Simulation summary

With r²SCAN with a full core hole, we obtain for an O atom (neighbours Ga at 1.88 Å (which has 4 O), In at 2.14 Å (5 O), In at 2.19 Å (5 O)) in amorphous InGaZnO4 of low density (4.75 g/cm³) (defect-free, quenched sample 4, 1 eV broadening, energy scale calibrated to ZnO's measured peak) (remark: not checked against measurements; a learned potential made the glass) an O K-edge absorption cross section at the 1st of 5 peaks of 1.03 Mb, a σ_peak (O K-edge, 2nd of 5 peaks) of 0.85 Mb, an O K-edge absorption cross section at the 3rd of 5 peaks of 0.73 Mb, an O K-edge absorption cross section at the 4th of 5 peaks of 0.45 Mb and an O K-edge absorption cross section at the 5th of 5 peaks of 0.44 Mb.
Calculations on an O atom (neighbours Zn at 1.87 Å (which has 4 O), Zn at 1.94 Å (5 O), Zn at 2.03 Å (6 O), Ga at 2.04 Å (5 O)) in amorphous 1:1:4 indium-gallium-zinc oxide (melt-quench model no. 3, without defects, 1 eV smearing, energy calibration from the experimental ZnO peak position) with r²SCAN with a full core hole (remark: not checked against measurements; a learned potential made the glass) yield an O K-edge absorption cross section at the 1st of 4 peaks of 1.03 Mb, a σ_peak (O K-edge, 2nd of 4 peaks) of 1.00 Mb, an O K-edge absorption cross section at the 3rd of 4 peaks of 0.64 Mb and an O K-edge absorption cross section at the 4th of 4 peaks of 0.47 Mb.
Calculations on an O atom (neighbours Ga at 1.88 Å (which has 4 O), Zn at 1.98 Å (4 O), Zn at 2.10 Å (4 O), In at 2.25 Å (5 O)) in amorphous 1:3:6 indium-gallium-zinc oxide (melt-quench model no. 2, without defects, 1 eV smearing, energy calibration from the experimental ZnO peak position) with r²SCAN with a full core hole (remark: not checked against measurements; a learned potential made the glass) yield an O K-edge absorption cross section at the 1st of 3 peaks of 1.15 Mb, a σ_peak (O K-edge, 2nd of 3 peaks) of 1.18 Mb and an O K-edge absorption cross section at the 3rd of 3 peaks of 0.46 Mb.
With r²SCAN with a full core hole, we obtain for an O atom (neighbours Ga at 1.87 Å (which has 4 O), Ga at 1.89 Å (5 O), Ga at 2.07 Å (6 O), Ga at 2.32 Å (5 O)) in amorphous Ga2O3 (defect-free, quenched sample 4, 1 eV broadening, energy scale calibrated to ZnO's measured peak) (remark: not checked against measurements; a learned potential made the glass) an O K-edge absorption cross section at the 1st of 3 peaks of 1.30 Mb, a σ_peak (O K-edge, 2nd of 3 peaks) of 0.82 Mb and an O K-edge absorption cross section at the 3rd of 3 peaks of 0.87 Mb.
With r²SCAN with half a core hole, we obtain for an O atom (neighbours Zn at 1.91 Å (which has 4 O), In at 2.05 Å (5 O), In at 2.26 Å (6 O)) in amorphous 1:1:2 indium-gallium-zinc oxide (melt-quench model no. 1, without defects, 1 eV smearing, energy calibration from the experimental ZnO peak position) (remark: not checked against measurements; a learned potential made the glass) an O K-edge absorption cross section at the 1st of 5 peaks of 0.79 Mb, a σ_peak (O K-edge, 2nd of 5 peaks) of 0.96 Mb, an O K-edge absorption cross section at the 3rd of 5 peaks of 0.79 Mb, an O K-edge absorption cross section at the 4th of 5 peaks of 0.74 Mb and an O K-edge absorption cross section at the 5th of 5 peaks of 0.46 Mb.
Calculations on an O atom (of a hydroxyl; neighbours In at 2.18 Å (which has 6 O), In at 2.19 Å (6 O); H at 0.981 Å; 0.98 Å from the defect) at interstitial H (charge +1; as a hydroxyl; nearest metals In at 2.7 Å, In at 2.7 Å, In at 2.7 Å, Ga at 3.0 Å and In at 3.3 Å) in amorphous In-Ga oxide (In:Ga = 1:1) (1 eV broadening, energy scale calibrated to ZnO's measured peak) with r²SCAN with half a core hole (remark: not checked against measurements; a learned potential made the glass) yield an O K-edge absorption cross section at the 1st of 2 peaks of 0.78 Mb and a σ_peak (O K-edge, 2nd of 2 peaks) of 1.54 Mb.
Calculations on an O atom (neighbours Ga at 1.95 Å (which has 5 O), Zn at 2.00 Å (4 O), In at 2.10 Å (5 O), In at 2.35 Å (6 O)) in amorphous 3:1:1 indium-gallium-zinc oxide (melt-quench model no. 2, without defects, 1 eV smearing, energy calibration from the experimental ZnO peak position) with r²SCAN with half a core hole (remark: not checked against measurements; a learned potential made the glass) yield an O K-edge absorption cross section at the 1st of 2 peaks of 1.39 Mb and a σ_peak (O K-edge, 2nd of 2 peaks) of 0.91 Mb.
Calculations on an O atom (neighbours Zn at 2.01 Å (which has 4 O), In at 2.13 Å (5 O), In at 2.15 Å (5 O), Zn at 2.16 Å (4 O); 2.31 Å from the defect) at an O vacancy (charge +2; the missing O was bonded to 2 In, 1 Ga and 1 Zn; nearest metals In at 2.3 Å, In at 2.3 Å, Zn at 2.5 Å, Ga at 2.9 Å and In at 3.3 Å) in amorphous 5:1:3 indium-gallium-zinc oxide (spectrum broadened by 1 eV, photon energies calibrated using the experimental ZnO peak) with r²SCAN with a full core hole (remark: not checked against measurements; a learned potential made the glass; the structure isn't a minimum in HSE06; includes a lasting rearrangement of the glass) yield an O K-edge absorption cross section at the 1st of 3 peaks of 0.88 Mb, a σ_peak (O K-edge, 2nd of 3 peaks) of 0.53 Mb and an O K-edge absorption cross section at the 3rd of 3 peaks of 0.69 Mb.
With r²SCAN with a full core hole, we obtain for an O atom (neighbours In at 2.04 Å (which has 5 O), In at 2.08 Å (5 O), In at 2.11 Å (5 O)) in amorphous 4:1:1 indium-gallium-zinc oxide (melt-quench model no. 2, without defects, 1 eV smearing, energy calibration from the experimental ZnO peak position) (remark: not checked against measurements; a learned potential made the glass) an O K-edge absorption cross section at the 1st of 4 peaks of 0.85 Mb, a σ_peak (O K-edge, 2nd of 4 peaks) of 0.86 Mb, an O K-edge absorption cross section at the 3rd of 4 peaks of 0.45 Mb and an O K-edge absorption cross section at the 4th of 4 peaks of 0.43 Mb.
With LAK with a full core hole on r²SCAN geometries, we obtain for an O atom (of a hydroxyl; neighbours Ga at 1.83 Å (which has 4 O), In at 2.16 Å (6 O); H at 1.004 Å; 1.0 Å from the defect) at interstitial H (charge +1; as a hydroxyl; nearest metals Ga at 2.3 Å, Ga at 2.5 Å, Ga at 2.6 Å, In at 2.7 Å and In at 3.5 Å) in amorphous 2:2:1 indium-gallium-zinc oxide (spectrum broadened by 1 eV, photon energies calibrated using the experimental ZnO peak) (remark: not checked against measurements; a learned potential made the glass; includes a lasting rearrangement of the glass) an O K-edge absorption cross section at the 1st of 3 peaks of 0.75 Mb, a σ_peak (O K-edge, 2nd of 3 peaks) of 1.31 Mb and an O K-edge absorption cross section at the 3rd of 3 peaks of 0.40 Mb.
With LAK with a full core hole on r²SCAN geometries, we obtain for an O atom (neighbours In at 2.11 Å (which has 5 O), In at 2.18 Å (5 O), In at 2.28 Å (5 O), In at 2.46 Å (6 O)) in amorphous In-Zn oxide (In:Zn = 1:1) (defect-free, quenched sample 3, 1 eV broadening, energy scale calibrated to ZnO's measured peak) (remark: not checked against measurements; a learned potential made the glass) an O K-edge absorption cross section at the 1st of 2 peaks of 0.96 Mb and a σ_peak (O K-edge, 2nd of 2 peaks) of 0.27 Mb.
With LAK with a full core hole on r²SCAN geometries, we obtain for an O atom (neighbours In at 2.15 Å (which has 5 O), In at 2.16 Å (5 O), In at 2.30 Å (6 O), In at 2.33 Å (6 O); 1.95 Å from the defect) at an O vacancy (charge +2; the missing O was bonded to 4 In; nearest metals In at 2.0 Å, In at 2.2 Å, In at 2.3 Å, In at 3.0 Å and Ga at 3.2 Å) in a-In-Ga-O (cation ratio In:Ga = 3:1) (spectrum broadened by 1 eV, photon energies calibrated using the experimental ZnO peak) (remark: not checked against measurements; a learned potential made the glass) an O K-edge absorption cross section at the 1st of 3 peaks of 1.11 Mb, a σ_peak (O K-edge, 2nd of 3 peaks) of 0.76 Mb and an O K-edge absorption cross section at the 3rd of 3 peaks of 0.41 Mb.
With r²SCAN with a full core hole, we obtain for an O atom (neighbours Zn at 1.96 Å (which has 4 O), In at 2.18 Å (6 O), In at 2.26 Å (6 O), In at 2.38 Å (6 O); 3.27 Å from the defect) at an O vacancy (charge 0; the missing O was bonded to 1 In and 3 Zn; nearest metals Zn at 1.8 Å, Zn at 1.8 Å, Zn at 1.8 Å, In at 2.2 Å and Zn at 3.1 Å) in a-In-Zn-O (cation ratio In:Zn = 1:3) (spectrum broadened by 1 eV, photon energies calibrated using the experimental ZnO peak) (remark: not checked against measurements; a learned potential made the glass; includes a lasting rearrangement of the glass) an O K-edge absorption cross section at the 1st of 2 peaks of 0.83 Mb and a σ_peak (O K-edge, 2nd of 2 peaks) of 0.93 Mb.
Calculations on an O atom (neighbours Ga at 1.78 Å (which has 4 O), Zn at 1.87 Å (4 O), Zn at 1.96 Å (4 O)) in amorphous 1:3:2 indium-gallium-zinc oxide (melt-quench model no. 3, without defects, 1 eV smearing, energy calibration from the experimental ZnO peak position) with r²SCAN with half a core hole (remark: not checked against measurements; a learned potential made the glass) yield an O K-edge absorption cross section at the 1st of 4 peaks of 0.77 Mb, a σ_peak (O K-edge, 2nd of 4 peaks) of 1.10 Mb, an O K-edge absorption cross section at the 3rd of 4 peaks of 0.99 Mb and an O K-edge absorption cross section at the 4th of 4 peaks of 0.91 Mb.
Calculations on an O atom (neighbours In at 2.13 Å (which has 5 O), In at 2.16 Å (5 O), Ga at 2.20 Å (5 O), In at 2.33 Å (5 O); 2.44 Å from the defect) at an O vacancy (charge +2; the missing O was bonded to 4 In; nearest metals In at 2.1 Å, In at 2.5 Å, In at 2.6 Å, In at 2.7 Å and Zn at 3.6 Å) in amorphous 2:1:1 indium-gallium-zinc oxide (spectrum broadened by 1 eV, photon energies calibrated using the experimental ZnO peak) with LAK with a full core hole on r²SCAN geometries (remark: not checked against measurements; a learned potential made the glass) yield an O K-edge absorption cross section at the 1st of 3 peaks of 0.99 Mb, a σ_peak (O K-edge, 2nd of 3 peaks) of 0.50 Mb and an O K-edge absorption cross section at the 3rd of 3 peaks of 0.68 Mb.
Calculations on an O atom (of a hydroxyl; neighbours Zn at 1.94 Å (which has 4 O), Zn at 2.22 Å (5 O), In at 2.26 Å (6 O); H at 0.991 Å; 0.99 Å from the defect) at interstitial H (charge +1; as a hydroxyl; nearest metals Zn at 2.2 Å, Zn at 2.3 Å, Zn at 2.4 Å, In at 2.8 Å and In at 2.9 Å) in amorphous 5:1:6 indium-gallium-zinc oxide (spectrum broadened by 1 eV, photon energies calibrated using the experimental ZnO peak) with r²SCAN with a full core hole (remark: not checked against measurements; a learned potential made the glass) yield an O K-edge absorption cross section at the 1st of 2 peaks of 1.44 Mb and a σ_peak (O K-edge, 2nd of 2 peaks) of 0.45 Mb.